DFT results

At the DFT-r2SCAN level, Rb2TcF6 [P-3m1] shows an electric field gradient V_zz at Rb of -0.31 ×10²¹ V/m², a rubidium electric field gradient (EFG) asymmetry parameter of 0.00, a Rb quadrupolar coupling constant C_Q (absolute value) of 1.01 MHz, a frequency of the uppermost Rb NQR line of 0.506 MHz, an electric field gradient V_zz at Tc of 1.94 ×10²¹ V/m² and a technetium electric field gradient (EFG) asymmetry parameter of 0.00.

According to r2SCAN+rVV10, RbVP2S7 [C2, No. 5] has an electric field gradient V_zz at Rb of 3.02 ×10²¹ V/m², a rubidium electric field gradient (EFG) asymmetry parameter of 0.52, a Rb quadrupolar coupling constant C_Q (absolute value) of 9.75 MHz, a frequency of the uppermost Rb NQR line of 5.09 MHz, an electric field gradient V_zz at V of -7.59 ×10²¹ V/m² and a vanadium electric field gradient (EFG) asymmetry parameter of 0.23.

According to r2SCAN+rVV10, C26H20N2 [C2, No. 5] has an electric field gradient V_zz at N of -8.99 ×10²¹ V/m², a nitrogen electric field gradient (EFG) asymmetry parameter of 0.16, a N quadrupolar coupling constant C_Q (absolute value) of 4.45 MHz and a frequency of the uppermost N NQR line of 3.51 MHz.

At the DFT-r2SCAN level, Ac2FeN3 [Immm] shows an electric field gradient V_zz at Fe of -3.35 ×10²¹ V/m², an iron electric field gradient (EFG) asymmetry parameter of 0.00, an electric field gradient V_zz at Ac of -20.1 ×10²¹ V/m² and an actinium electric field gradient (EFG) asymmetry parameter of 0.34.

At the DFT-r2SCAN level, V3SbO9 [Cc, No. 9] shows an electric field gradient V_zz at Sb of -28.0 ×10²¹ V/m², an antimony electric field gradient (EFG) asymmetry parameter of 0.16, a Sb quadrupolar coupling constant C_Q (absolute value) of 367 MHz and a frequency of the uppermost Sb NQR line of 110 MHz.

At the DFT-r2SCAN level, Nb2SnC [C2/m, No. 12] shows an electric field gradient V_zz at C of 0.23 ×10²¹ V/m² and a carbon electric field gradient (EFG) asymmetry parameter of 0.20.

According to DFT-r2SCAN, Mo2MnFe5B2 [P4/mbm, No. 127] has an electric field gradient V_zz at Mo of 6.48 ×10²¹ V/m², a molybdenum electric field gradient (EFG) asymmetry parameter of 0.40, a Mo quadrupolar coupling constant C_Q (absolute value) of 3.45 MHz, a frequency of the uppermost Mo NQR line of 1.00 MHz, an electric field gradient V_zz at Mn of -1.95 ×10²¹ V/m² and a manganese electric field gradient (EFG) asymmetry parameter of 0.66.

At the r2SCAN+U level, Na2CuMgF6 [P21/c] shows an electric field gradient V_zz at Na of -0.60 ×10²¹ V/m², a sodium electric field gradient (EFG) asymmetry parameter of 0.42, a Na quadrupolar coupling constant C_Q (absolute value) of 1.51 MHz, a frequency of the uppermost Na NQR line of 0.778 MHz, an electric field gradient V_zz at Cu of 30.3 ×10²¹ V/m² and a copper electric field gradient (EFG) asymmetry parameter of 0.03.

According to DFT-r2SCAN, Zr2AlAs [Amm2] has an electric field gradient V_zz at Al of -1.69 ×10²¹ V/m², an aluminum electric field gradient (EFG) asymmetry parameter of 0.35, an Al quadrupolar coupling constant C_Q (absolute value) of 5.97 MHz, a frequency of the uppermost Al NQR line of 1.75 MHz, an electric field gradient V_zz at As of -4.17 ×10²¹ V/m² and an arsenic electric field gradient (EFG) asymmetry parameter of 0.16.

According to DFT-r2SCAN, NaAg2AlF6 [R-3] has an electric field gradient V_zz at Na of 0.30 ×10²¹ V/m², a sodium electric field gradient (EFG) asymmetry parameter of 0.00, a Na quadrupolar coupling constant C_Q (absolute value) of 0.746 MHz, a frequency of the uppermost Na NQR line of 0.373 MHz, an electric field gradient V_zz at Ag of 4.61 ×10²¹ V/m² and a silver electric field gradient (EFG) asymmetry parameter of 0.00.

According to DFT-r2SCAN, Ca4TaN4 [P-1, No. 2] has an electric field gradient V_zz at Ta of -22.5 ×10²¹ V/m², a tantalum electric field gradient (EFG) asymmetry parameter of 0.11, a Ta quadrupolar coupling constant C_Q (absolute value) of 1724 MHz and a frequency of the uppermost Ta NQR line of 369 MHz.

At the DFT-r2SCAN level, MnTiN2 [I41/amd, No. 141] shows an electric field gradient V_zz at Mn of 0.09 ×10²¹ V/m², a manganese electric field gradient (EFG) asymmetry parameter of 0.00, a Mn quadrupolar coupling constant C_Q (absolute value) of 0.723 MHz, a frequency of the uppermost Mn NQR line of 0.217 MHz, an electric field gradient V_zz at Ti of 1.45 ×10²¹ V/m² and a titanium electric field gradient (EFG) asymmetry parameter of 0.00.

At the r2SCAN+rVV10 level, C13H8Br3NO [P-1] shows an electric field gradient V_zz at O of 13.4 ×10²¹ V/m², an oxygen electric field gradient (EFG) asymmetry parameter of 0.33, an O quadrupolar coupling constant C_Q (absolute value) of 8.26 MHz, a frequency of the uppermost O NQR line of 2.43 MHz, an electric field gradient V_zz at N of -7.71 ×10²¹ V/m² and a nitrogen electric field gradient (EFG) asymmetry parameter of 0.01.

According to DFT-r2SCAN, Co7Pt [Fm-3m, No. 225] has an electric field gradient V_zz at Pt of 0.00 ×10²¹ V/m².

At the DFT-r2SCAN level, Ti6Ge2As [P-62m, No. 189] shows an electric field gradient V_zz at Ge of 7.09 ×10²¹ V/m², a germanium electric field gradient (EFG) asymmetry parameter of 0.00, a Ge quadrupolar coupling constant C_Q (absolute value) of 33.6 MHz, a frequency of the uppermost Ge NQR line of 5.60 MHz, an electric field gradient V_zz at As of -5.89 ×10²¹ V/m² and an arsenic electric field gradient (EFG) asymmetry parameter of 0.00.

At the DFT-r2SCAN level, IrPdSn4 [P4/mmm] shows an electric field gradient V_zz at Pd of -0.59 ×10²¹ V/m², a palladium electric field gradient (EFG) asymmetry parameter of 0.00, a Pd quadrupolar coupling constant C_Q (absolute value) of 9.49 MHz, a frequency of the uppermost Pd NQR line of 2.85 MHz, an electric field gradient V_zz at Sn of 6.24 ×10²¹ V/m² and a tin electric field gradient (EFG) asymmetry parameter of 0.96.

At the DFT-r2SCAN level, Y4MgSn4 [Pnma] shows an electric field gradient V_zz at Mg of -0.96 ×10²¹ V/m², a magnesium electric field gradient (EFG) asymmetry parameter of 0.68, a Mg quadrupolar coupling constant C_Q (absolute value) of 4.61 MHz and a frequency of the uppermost Mg NQR line of 1.29 MHz.

According to DFT-r2SCAN, Ca3Pd8Bi [R3m, No. 160] has an electric field gradient V_zz at Bi of 17.4 ×10²¹ V/m², a bismuth electric field gradient (EFG) asymmetry parameter of 0.00, a Bi quadrupolar coupling constant C_Q (absolute value) of 177 MHz and a frequency of the uppermost Bi NQR line of 29.5 MHz.

According to r2SCAN+rVV10, Sr8As3PBr4 [R-3m, No. 166] has an electric field gradient V_zz at As of 4.24 ×10²¹ V/m², an arsenic electric field gradient (EFG) asymmetry parameter of 0.15, an As quadrupolar coupling constant C_Q (absolute value) of 31.9 MHz, a frequency of the uppermost As NQR line of 16.0 MHz, an electric field gradient V_zz at P of 1.79 ×10²¹ V/m² and a phosphorus electric field gradient (EFG) asymmetry parameter of 0.00.

According to DFT-r2SCAN, Zr3CTe3 [P21/m] has an electric field gradient V_zz at C of -0.63 ×10²¹ V/m² and a carbon electric field gradient (EFG) asymmetry parameter of 0.14.

According to DFT-r2SCAN, MnCoZn [P3m1] has an electric field gradient V_zz at Mn of 0.57 ×10²¹ V/m², a manganese electric field gradient (EFG) asymmetry parameter of 0.00, a Mn quadrupolar coupling constant C_Q (absolute value) of 4.51 MHz, a frequency of the uppermost Mn NQR line of 1.35 MHz, an electric field gradient V_zz at Co of 3.67 ×10²¹ V/m² and a cobalt electric field gradient (EFG) asymmetry parameter of 0.00.

At the r2SCAN+rVV10 level, C14H16N2O2 [C2/c, No. 15] shows an electric field gradient V_zz at O of 17.0 ×10²¹ V/m², an oxygen electric field gradient (EFG) asymmetry parameter of 0.78, an O quadrupolar coupling constant C_Q (absolute value) of 10.5 MHz, a frequency of the uppermost O NQR line of 2.89 MHz, an electric field gradient V_zz at N of -8.68 ×10²¹ V/m² and a nitrogen electric field gradient (EFG) asymmetry parameter of 0.22.

At the DFT-r2SCAN level, X2-Lu2SiO5 [C2/c] shows an electric field gradient V_zz at Si of 1.34 ×10²¹ V/m² and a silicon electric field gradient (EFG) asymmetry parameter of 0.77.

At the DFT-r2SCAN level, WMoNi2P4 [P-6m2] shows an electric field gradient V_zz at Ni of -2.03 ×10²¹ V/m², a nickel electric field gradient (EFG) asymmetry parameter of 0.00, a Ni quadrupolar coupling constant C_Q (absolute value) of 7.93 MHz and a frequency of the uppermost Ni NQR line of 3.97 MHz.